DFT results

When a Ga atom (bonded to 4 O; 3.41 Å from the defect) at an O vacancy holding one H (charge +1; as H on metal; the missing O was bonded to 2 In and 1 Ga; nearest metals Ga at 1.8 Å, In at 2.2 Å, In at 2.4 Å, Ga at 3.4 Å and Zn at 3.5 Å) in amorphous In-Ga-Zn oxide (In:Ga:Zn = 3:1:2) is calculated with LAK on r²SCAN geometries (remark: such values missed their lab check; a learned potential made the glass), the C_Q(⁷¹Ga) is -18.2 MHz. When a free-standing (110) film of 10 cation layers cut from monoclinic (P21/c) Hf0.5Zr0.5O2 (Hf and Zr in alternate planes, bare) is calculated with one-shot HSE06 on r²SCAN+rVV10 orbitals and geometries (remark: not checked against measurements; the k-mesh can miss a band edge), the electron affinity from the bulk band edge for the surface with the higher vacuum level is 1.41 eV and the Eea relative to the bulk conduction-band edge (face with the lower vacuum energy) is 1.34 eV.